Computed values

α-quartz SiO2 (P3221), interstitial Cu, charge 0, spin 1/2, about C2 symmetry, nucleus: O with 2 Si at 1.60 to 1.64 Å, 3.56 Å from the atom with the most spin, mean of 2 alike; HSE06 (remark: this charge is never the stable one); isotropic ¹⁷O hyperfine constant A_iso: -10.1 MHz; anisotropic ¹⁷O hyperfine coupling constant b (A∥ = a + 2b): -1.63 MHz; ¹⁷O quadrupolar coupling constant C_Q: -5.46 MHz; quadrupole asymmetry parameter: 0.43; integrated spin magnetization in the atom's Voronoi volume: 0.011 electrons; integrated s spin density inside the atomic PAW sphere: 0.001 electrons